Computed values

InGaTe2 in P3m1 | r2SCAN+D3(BJ) | V/N 33.1 Å³ per atom
Ti2Pt2TlSb in I-42d | DFT (PBEsol) | Debye temperature from elastic constants 262.6 K